{"compound": "h-boron nitride", "space_group": "P6_3/mmc", "system": "Mg–vacancy defect pair (MgB–VN), at the measured lattice, charge 0, atom: Mg with 3 N at 1.90 to 2.29 Å and 2 B at 2.44 Å, part of the defect", "method": "HSE06 ΔSCF on r2SCAN geometries", "remark": "such values missed their lab check, which had only other elements; the frozen core may make Mg's shifts 10 to 20% too large", "ΔEB(Mg 2p) relative to Mg_B (q = -1) [eV]": 1.95}
{"compound": "tetragonal strontium titanate", "system": "Mg–H defect pair (Mg_Ti–H_i), charge -1, atom: Mg with 6 O at 1.95 to 2.08 Å and 1 H at 1.98 Å, part of the defect", "method": "r2SCAN ΔSCF", "remark": "such values missed their lab check, which had only other elements; the frozen core may make Mg's shifts 10 to 20% too large", "ΔEB(Mg 2p) relative to Mg_Ti (q = -2) [eV]": 0.18, "initial-state Mg 2p binding-energy shift with respect to the Mg_Ti defect with charge -2 [eV]": 0.19, "final-state relaxation contribution to the Mg 2p BE shift (reference: Mg on the Ti sublattice at charge -2) [eV]": -0.01}
{"compound": "zinc-blende GaAs", "space_group": "F-43m", "system": "As on Ga's site next to Mg on Ga's site, charge -1, atom: Mg with 4 As at 2.53 to 2.55 Å, part of the defect", "method": "r2SCAN ΔSCF", "remark": "such values missed their lab check, which had only other elements; one k-point can split like atoms by about 0.3 eV; the frozen core may make Mg's shifts 10 to 20% too large", "ΔEB(Mg 2p) relative to Mg_Ga (q = -1) [eV]": 0.12, "initial-state Mg 2p binding-energy shift with respect to the Mg_Ga defect with charge -1 [eV]": 0.13, "final-state relaxation contribution to the Mg 2p BE shift (reference: Mg on the Ga sublattice at charge -1) [eV]": -0.01}